First-principles data

Compound & Space group & Theory & Remark & Mixing energy relative to In₂GaAl₃N₆ and In₂GaSc₃N₆ in the P31m structure [meV/atom] \\
\hline
In2GaScAl2N6 & Cm & HSE06 & doubtful: it includes the strain energy of another functional's geometry & -12.39 \\
In2GaSc2AlN6 & Cm & rVV10 & doubtful: it includes the strain energy of another functional's geometry & -4.706 \\